crystal & space group & functional & result \\
\hline
Ba$_2$Eu$_2$BiSbO & I4mm & r²SCAN+rVV10 & Bi 6s electron count per atom (filled states) 1.7; occupied Bi 6s band centre relative to E$_F$ -10.64 eV; Bi 6p electron count per atom (filled states) 4.3; occupied Bi 6p band centre relative to E$_F$ -2.13 eV; Sb 5s electron count per atom (filled states) 1.6; occupied Sb 5s band centre relative to E$_F$ -9.07 eV \\
Rb$_6$AuBr$_3$Cl$_2$ & C2/m & r²SCAN+rVV10 & Rb 4p electron count per atom (filled states) 6.0; DOS-weighted average of E − E$_{VBM}$ over occupied Rb 4p states -9.67 eV; Au 5d electron count per atom (filled states) 10; DOS-weighted average of E − E$_{VBM}$ over occupied Au 5d states -1.05 eV; Br 4p electron count per atom (filled states) 5.8; DOS-weighted average of E − E$_{VBM}$ over occupied Br 4p states -1.35 eV \\
La$_6$Pt$_{13}$Zn$_4$ & Im$\bar{3}$m & r²SCAN & La 5d electron count per atom (filled states) 2.2; occupied La 5d band centre relative to E$_F$ -3.23 eV; La 4f electron count per atom (filled states) 0.2; occupied La 4f band centre relative to E$_F$ -2.73 eV; Pt 5d electron count per atom (filled states) 9.0; occupied Pt 5d band centre relative to E$_F$ -3.25 eV \\
ordered Zr$_{0.5}$Ti$_{0.5}$Ga & Pmmm & r²SCAN & Ga 4p electron count per atom (filled states) 2.3; occupied Ga 4p band centre relative to E$_F$ -3.11 eV \\
SrIr2PdGa4 & R-3m & r²SCAN & Ir 5d electron count per atom (filled states) 8.1; occupied Ir 5d band centre relative to E$_F$ -2.79 eV; Pd 4d electron count per atom (filled states) 9.2; occupied Pd 4d band centre relative to E$_F$ -3.98 eV; Ga 4s electron count per atom (filled states) 1.2; occupied Ga 4s band centre relative to E$_F$ -6.87 eV \\
Zr$_{10}$RhSb$_5$ & I422 & r²SCAN & Zr 4d electron count per atom (filled states) 3.2; occupied Zr 4d band centre relative to E$_F$ -1.77 eV; Rh 4d electron count per atom (filled states) 8.2; occupied Rh 4d band centre relative to E$_F$ -2.79 eV; Sb 5s electron count per atom (filled states) 1.4; occupied Sb 5s band centre relative to E$_F$ -10.31 eV \\
C6H8Na2O11S2 & P-1 & r²SCAN+rVV10 & S 3p electron count per atom (filled states) 1.4; DOS-weighted average of E − E$_{VBM}$ over occupied S 3p states -7.47 eV \\
Ti$_5$FeSb$_2$ & I4/mcm & r²SCAN & Ti 3d electron count per atom (filled states) 3.0; occupied Ti 3d band centre relative to E$_F$ -1.49 eV; Fe 3d electron count per atom (filled states) 6.7; occupied Fe 3d band centre relative to E$_F$ -2.56 eV; Sb 5s electron count per atom (filled states) 1.5; occupied Sb 5s band centre relative to E$_F$ -10.46 eV \\
La$_4$FeGa & P$\bar{1}$ & r²SCAN & La 5d electron count per atom (filled states) 2.3; occupied La 5d band centre relative to E$_F$ -1.30 eV; La 4f electron count per atom (filled states) 0.1; occupied La 4f band centre relative to E$_F$ -0.90 eV; Fe 3d electron count per atom (filled states) 6.7; occupied Fe 3d band centre relative to E$_F$ -2.44 eV \\
Zr$_2$Ti$_3$Ir & R$\bar{3}$m & r²SCAN & Zr 4d electron count per atom (filled states) 3.2; occupied Zr 4d band centre relative to E$_F$ -1.25 eV; Ti 3d electron count per atom (filled states) 2.9; occupied Ti 3d band centre relative to E$_F$ -1.36 eV; Ir 5d electron count per atom (filled states) 7.9; occupied Ir 5d band centre relative to E$_F$ -3.38 eV \\
Mg$_{16}$VAl$_{12}$ & R3m & r²SCAN & V 3d electron count per atom (filled states) 4.0; occupied V 3d band centre relative to E$_F$ -1.22 eV; Al 3p electron count per atom (filled states) 3.0; occupied Al 3p band centre relative to E$_F$ -3.22 eV \\
La$_2$ZrRh$_4$As$_3$ & P$\bar{4}$m2 & r²SCAN & Rh 4d electron count per atom (filled states) 8.3; occupied Rh 4d band centre relative to E$_F$ -2.90 eV; As 4s electron count per atom (filled states) 1.5; occupied As 4s band centre relative to E$_F$ -11.92 eV; As 4p electron count per atom (filled states) 3.5; occupied As 4p band centre relative to E$_F$ -4.22 eV \\
Cs$_2$CoMnS$_4$ & Fddd & r²SCAN+rVV10 & Cs 5p electron count per atom (filled states) 6.0; DOS-weighted average of E − E$_{VBM}$ over occupied Cs 5p states -8.56 eV; Co 3d electron count per atom (filled states) 7.3; DOS-weighted average of E − E$_{VBM}$ over occupied Co 3d states -3.88 eV; Mn 3d electron count per atom (filled states) 5.4; DOS-weighted average of E − E$_{VBM}$ over occupied Mn 3d states -3.15 eV \\
BiCoSe & Pmn2$_1$ & r²SCAN & Bi 6s electron count per atom (filled states) 1.8; occupied Bi 6s band centre relative to E$_F$ -11.31 eV; Bi 6p electron count per atom (filled states) 3.1; occupied Bi 6p band centre relative to E$_F$ -3.49 eV; Co 3d electron count per atom (filled states) 7.9; occupied Co 3d band centre relative to E$_F$ -1.83 eV \\
La$_2$Zn$_2$In & Cmmm & r²SCAN & La 5d electron count per atom (filled states) 2.5; occupied La 5d band centre relative to E$_F$ -1.67 eV; La 4f electron count per atom (filled states) 0.1; occupied La 4f band centre relative to E$_F$ -1.04 eV; Zn 3d electron count per atom (filled states) 9.9; occupied Zn 3d band centre relative to E$_F$ -7.29 eV \\
Ba$_7$PS$_5$ & Cmcm & r²SCAN+rVV10 & Ba 5p electron count per atom (filled states) 6.0; occupied Ba 5p band centre relative to E$_F$ -14.20 eV; P 3p electron count per atom (filled states) 4.9; occupied P 3p band centre relative to E$_F$ -1.78 eV; S 3p electron count per atom (filled states) 5.5; occupied S 3p band centre relative to E$_F$ -3.50 eV \\
La$_3$Cu$_4$Sb$_4$O$_2$ & I4/mmm & r²SCAN & La 5d electron count per atom (filled states) 1.7; occupied La 5d band centre relative to E$_F$ -3.43 eV; La 4f electron count per atom (filled states) 0.2; occupied La 4f band centre relative to E$_F$ -2.55 eV; Cu 3d electron count per atom (filled states) 9.8; occupied Cu 3d band centre relative to E$_F$ -3.22 eV \\
Sr$_4$YMg$_5$ & P4/mmm & r²SCAN & Y 4d electron count per atom (filled states) 2.6; occupied Y 4d band centre relative to E$_F$ -0.99 eV \\
Tl4Y3BiTe8 & R-3m & r²SCAN+rVV10 & Tl 6s electron count per atom (filled states) 1.9; DOS-weighted average of E − E$_{VBM}$ over occupied Tl 6s states -5.39 eV; Tl 6p electron count per atom (filled states) 1.1; Y 4d electron count per atom (filled states) 1.8; Bi 6s electron count per atom (filled states) 2.0; DOS-weighted average of E − E$_{VBM}$ over occupied Bi 6s states -11.43 eV \\
La$_5$MgIn$_3$ & P6$_3$/mcm & r²SCAN & In 5p electron count per atom (filled states) 2.2; occupied In 5p band centre relative to E$_F$ -1.19 eV \\
Sr$_2$Ir$_3$PtGe$_4$ & P$\bar{4}$m2 & r²SCAN & Ge 4p electron count per atom (filled states) 2.9; occupied Ge 4p band centre relative to E$_F$ -3.94 eV \\
Li$_4$RhH$_5$ & I4/mmm & r²SCAN & Rh 4d electron count per atom (filled states) 8.6; occupied Rh 4d band centre relative to E$_F$ -3.60 eV; H 1s electron count per atom (filled states) 1.4; occupied H 1s band centre relative to E$_F$ -6.17 eV \\
CsHgPaBr$_6$ & P$\bar{3}$1c & r²SCAN+rVV10 & Cs 5p electron count per atom (filled states) 6.0; DOS-weighted average of E − E$_{VBM}$ over occupied Cs 5p states -8.02 eV; Hg 5d electron count per atom (filled states) 10; DOS-weighted average of E − E$_{VBM}$ over occupied Hg 5d states -4.17 eV; Pa 6d electron count per atom (filled states) 2.6; Pa 5f electron count per atom (filled states) 1.6 \\
Ni$_3$Pd$_3$Sn$_2$ & Pmmm & r²SCAN & Sn 5p electron count per atom (filled states) 2.7; occupied Sn 5p band centre relative to E$_F$ -4.32 eV \\
Zr$_2$PtAu & P2$_1$/m & r²SCAN & Zr 4d electron count per atom (filled states) 3.0; occupied Zr 4d band centre relative to E$_F$ -2.67 eV; Pt 5d electron count per atom (filled states) 8.8; occupied Pt 5d band centre relative to E$_F$ -4.18 eV; Au 5d electron count per atom (filled states) 9.4; occupied Au 5d band centre relative to E$_F$ -5.75 eV \\
CeAc3O6 & R-3 & r²SCAN+U & Ce 5d electron count per atom (filled states) 1.1; DOS-weighted average of E − E$_{VBM}$ over occupied Ce 5d states -4.71 eV; Ce 4f electron count per atom (filled states) 1.2; DOS-weighted average of E − E$_{VBM}$ over occupied Ce 4f states -0.54 eV; Ac 6d electron count per atom (filled states) 1.1; DOS-weighted average of E − E$_{VBM}$ over occupied Ac 6d states -4.58 eV \\
SnS & P6$_3$mc & r²SCAN+rVV10 & Sn 5s electron count per atom (filled states) 1.8; occupied Sn 5s band centre relative to E$_F$ -6.40 eV; Sn 5p electron count per atom (filled states) 1.8; S 3p electron count per atom (filled states) 4.5; occupied S 3p band centre relative to E$_F$ -3.97 eV \\
Mn$_3$In$_2$F$_8$ & C2/m & r²SCAN+U+rVV10 & F 2p electron count per atom (filled states) 5.7; DOS-weighted average of E − E$_{VBM}$ over occupied F 2p states -4.92 eV \\
Ni$_{15}$CuGe$_4$ & P4/mmm & r²SCAN & Ge 4p electron count per atom (filled states) 3.1; occupied Ge 4p band centre relative to E$_F$ -4.98 eV \\
NiCu2 & Cm & r²SCAN & Ni 3d electron count per atom (filled states) 8.9; occupied Ni 3d band centre relative to E$_F$ -1.61 eV; Cu 3d electron count per atom (filled states) 9.8; occupied Cu 3d band centre relative to E$_F$ -2.98 eV \\
Bi$_{12}$NbO$_{20}$ & I23 & r²SCAN & O 2p electron count per atom (filled states) 4.8; occupied O 2p band centre relative to E$_F$ -5.36 eV \\
Hf$_2$TiC$_2$ & Pmmn & r²SCAN & Hf 5d electron count per atom (filled states) 2.9; Ti 3d electron count per atom (filled states) 2.7; occupied Ti 3d band centre relative to E$_F$ -1.73 eV; C 2p electron count per atom (filled states) 3.4; occupied C 2p band centre relative to E$_F$ -3.39 eV \\